DFT results

SmSF in P4/nmm by r²SCAN → electron mass m* in the basal (ab) plane 0.31 mₑ, electron effective mass m_e* along the c direction 0.93 mₑ
La₃InTe₆ in Cmc2₁ by r2SCAN+rVV10 → electron effective mass m_e* along the c direction 0.40 mₑ, effective electron mass in the b direction 0.91 mₑ, electron m* (∥ a) 1.2 mₑ
Tutton's salt Tl₂Fe(SO₄)₂·6H₂O by r2SCAN+U → m_e* at 6° from a 0.67 mₑ, electron mass 6° off the ab-plane normal 0.91 mₑ, effective electron mass in the b direction 2.0 mₑ
Rb₃Ca₂PbF₉ in P3̄m1 by r²SCAN → electron mass m* in the basal (ab) plane 1.4 mₑ, electron effective mass m_e* along the c direction 2.3 mₑ
Rb₂NaUSe₄ in P2/m by r2SCAN+rVV10 → effective electron mass in the b direction 3.4 mₑ
RbMg₄BiSb₂ in P4/mmm by r2SCAN+rVV10 → electron mass m* in the basal (ab) plane 0.33 mₑ, electron effective mass m_e* along the c direction 0.61 mₑ
Zr(NH3)F4 in P-1 by r2SCAN+rVV10 → conduction-band effective mass at 6° from [110] 3.4 mₑ, conduction-band effective mass at 11° from [11̄0] 5.8 mₑ
HgPuO4 in P21/c by r²SCAN → electron effective mass m_e* along the c direction 2.2 mₑ, effective electron mass in the b direction 3.1 mₑ, electron effective mass m* parallel to the reciprocal axis a* 5.6 mₑ
SrUNbO6 in P-31c by r2SCAN+U → electron mass m* in the basal (ab) plane 7.0 mₑ
CdZnIn₄O₈ in R3m by r²SCAN → electron mass m* in the basal (ab) plane 0.20 mₑ, electron effective mass m_e* along the c direction 0.21 mₑ
Sr6Y2Al4O15 in C2 by r²SCAN → effective electron mass in the b direction 0.43 mₑ, electron mass 27° off the ab-plane normal 0.45 mₑ, m_e* at 27° from a 0.48 mₑ
Sr₄Sn₄O₁₁ in Pm by r²SCAN → effective electron mass in the b direction 0.21 mₑ, electron effective mass in a direction tilted 6 degrees from the c axis 0.49 mₑ, m_e* at 6° from the (100) plane normal 0.61 mₑ
NaCd₂InO₄ in I4̄2m by r²SCAN → electron mass m* in the basal (ab) plane 0.23 mₑ, electron effective mass m_e* along the c direction 0.21 mₑ
RbKMoS₄ in P2₁/m by r2SCAN+rVV10 → effective electron mass in the b direction 0.87 mₑ, electron mass 11° off the ab-plane normal 4.2 mₑ, m_e* at 11° from a 11 mₑ
Ag₆VF₁₂ in R3̄ by r²SCAN → electron mass m* in the basal (ab) plane 15 mₑ, electron effective mass m_e* along the c direction 12 mₑ
Li₂PdO₃ in C2/m by r²SCAN → conduction-band effective mass at 10° from [101] 0.93 mₑ, effective electron mass in the b direction 1.4 mₑ, conduction-band effective mass at 10° from [101̄] 3.3 mₑ